Simulation summary

Formula & System & Method & Remark & Result \\
\hline
methylated amorphous SiO2 (a model of SiOCH), with 2.8 Si-CH3 and 1.4 OH per nm², carrying the product of O-H* + CoCp2 → O-Co(C5H5)* + CpH & reaction Co(C5H5)* + H2 → CoH(C5H5)* + H* (with that H on an atom that held the fragment), 1.45 nm² surface unit cell & HSE06-D3(BJ)//r2SCAN+rVV10 & not checked against measurements; one patch of a glass that a learned potential made; the precursor's own reaction is doubtful; the slab may have a lower form & reaction energy with the products still adsorbed and the surface annealed, referenced to the separated reactants 0.63 eV \\
clean NiAl (110) facet & reaction Hf(NEtMe)4 → Hf(NEtMe)3* + NEtMe* (Hf(NEtMe)4 = tetrakis(ethylmethylamido)hafnium), 0.92 nm² surface unit cell & optB88-vdW//r2SCAN+rVV10 & not checked against measurements & reaction energy to the adsorbed products, relative to the separated reactants -1.79 eV \\
bare TiN(100) & reaction Mo(CO)6 → MoC6O6* (in which its C bonds to the surface's N), 1.16 nm² cell & rev-vdW-DF2//r2SCAN+rVV10 & not checked against measurements & reaction energy to the adsorbed products, relative to the separated reactants -0.99 eV \\
bare W(110) surface & reaction HfCl4 → HfCl3* + Cl* at a full inhibitor layer of 1-octanethiol (bound by OctSH → C8H17S* + ½ H2; 6.1 per nm²), 1.48 nm² surface unit cell & rev-vdW-DF2//r2SCAN+rVV10 & not checked against measurements & reaction energy to the adsorbed products, relative to the separated reactants 2.83 eV \\
amorphous Al$_2$O$_3$ with 7.2 OH/nm² & reaction [C6H6N]* + WOCl4 → Cl* + [C6H6N]WOCl3 at a full inhibitor layer of aniline (bound by aniline + OH* → C6H6N* + H2O; 4.5 per nm²), 1.11 nm² surface unit cell & rev-vdW-DF2//r2SCAN+rVV10 & not checked against measurements; one patch of a glass that a learned potential made; the slab has a lower form & reaction energy including product desorption, relative to the separated reactants -0.21 eV \\
disordered RuO$_2$ layer on Ru(0001), with 3.8 OH per nm² (a model of ruthenium's native oxide) & reaction O-H* + Hf(NMe2)4 → O-Hf(NMe2)3* + HNMe2 (Hf(NMe2)4 = tetrakis(dimethylamido)hafnium) at a full inhibitor layer of bis(dimethylamino)dimethylsilane (bound by SiMe2(NMe2)2 + H* → SiC4H12N* + C2H7N; 1.9 per nm²), less one molecule per cell,, 1.57 nm² surface unit cell & r2SCAN+rVV10 & not checked against measurements; one patch of a glass that a learned potential made & reaction energy including product desorption, relative to the separated reactants -2.44 eV \\
bare Cu(111) surface & reaction [C4H7O2]* + HfCl4 → Cl* + [C4H7O2]HfCl3* at a full inhibitor layer of butanoic acid (bound by nPrCOOH → C4H7O2* + ½ H2; 6.1 per nm²), less one molecule per cell,, 1.48 nm² surface unit cell & rev-vdW-DF2//r2SCAN+rVV10 & not checked against measurements & reaction energy to the adsorbed products, relative to the separated reactants -1.09 eV \\
Si(100)-(2×1), with one H on each dimer atom & reaction Mo(NtBu)2(NMe2)2 → MoC12H30N4(H)* (in which the surface's Si-H bond parts, with what it took from the surface in brackets; Mo(NtBu)2(NMe2)2 = bis(tert-butylimido)bis(dimethylamido)molybdenum), 2.36 nm² cell & rev-vdW-DF2//r2SCAN+rVV10 & not checked against measurements & reaction energy to the adsorbed products, relative to the separated reactants -0.37 eV \\
amorphous WO$_3$ surface bearing 4.1 OH groups per square nanometer, a model of the native oxide on W metal & reaction [C4H9O3P]H* + Hf(NMe2)4 → [C4H9O3P]Hf(NMe2)3* + HNMe2 (Hf(NMe2)4 = tetrakis(dimethylamido)hafnium) at a full inhibitor layer of butylphosphonic acid (bound by BuPO3H2 + OH* → PC4H10O3* + H2O; 1.4 per nm²), less one molecule per cell,, 1.46 nm² surface unit cell & HSE06-D3(BJ)//r2SCAN+rVV10 & not checked against measurements; its electronic state is in doubt; may be too low, as electrons probably enter the slab's coarsely sampled conduction band; one patch of a glass that a learned potential made & reaction energy to the adsorbed products, relative to the separated reactants -2.82 eV; reaction energy including product desorption, relative to the separated reactants -1.86 eV \\
bare tetragonal W$_2$N(001) (β-Mo$_2$N structure type) & reaction Hf(NMe2)4 → C8H23HfN4* + H* (by C-H scission, on the surface's metal atoms; Hf(NMe2)4 = tetrakis(dimethylamido)hafnium), 1.46 nm² surface unit cell & r2SCAN+rVV10 & not checked against measurements; its electronic state is in doubt; the slab has a lower form & reaction energy with the products still adsorbed and the surface annealed, referenced to the separated reactants -5.72 eV \\
amorphous HfO$_2$ with 6.7 OH/nm² & reaction O-H* + Hf(NMe2)4 → O-Hf(NMe2)3* + HNMe2 (Hf(NMe2)4 = tetrakis(dimethylamido)hafnium) at a full inhibitor layer of phenylphosphonic acid (bound by PhPO3H2 + OH* → PC6H5O3* + H* + H2O; 3.3 per nm²), 1.19 nm² surface unit cell & rev-vdW-DF2//r2SCAN+rVV10 & not checked against measurements; a surface atom is drawn up, over an unknown barrier; one patch of a glass that a learned potential made & reaction energy to the adsorbed products, relative to the separated reactants 1.11 eV; reaction energy including product desorption, relative to the separated reactants 0.52 eV \\
bare Ru(0001) surface & reaction Ru(tmm)(CO)3 → C7H5O3Ru* + H* (by C-H scission; Ru(tmm)(CO)3 = tricarbonyl(trimethylenemethane)ruthenium) at a full inhibitor layer of CF3C2H4SH (bound by CF3C2H4SH → C3H4SF3* + ½ H2; 5.7 per nm²), less one molecule per cell,, 1.57 nm² surface unit cell & optB88-vdW//r2SCAN+rVV10 & not checked against measurements; the inhibitors move aside, over an unknown barrier; the reference layer relaxed to a lower form & reaction energy to the adsorbed products, relative to the separated reactants 1.09 eV \\